Calculated properties

* InAg6MgBa2 (C2/m, no. 12): DFT (r2SCAN) interband ε2 (0.5 eV) 79, interband ε2 (0.75 eV) 55, interband ε2 (1 eV) 41, interband ε2 (1.25 eV) 29, interband ε2 (1.5 eV) 20, interband ε2 (2 eV) 11
* BiSnAu2Ba (P2_1/m, no. 11): r2SCAN+rVV10 resistivity times mean free path along worst axis 35.2 ×10⁻¹⁶ Ω m²
* Sc8CP3Se3 (R-3m, no. 166): DFT (r2SCAN) wavelength (dip in reflectance) 690 nm, reflectance (dip in reflectance) 23 %
* In2CuS4 (Imma, no. 74): DFT (r2SCAN) nearest neighbours (Cu–S) 2.37 Å, nearest neighbours (In–S) 2.48 Å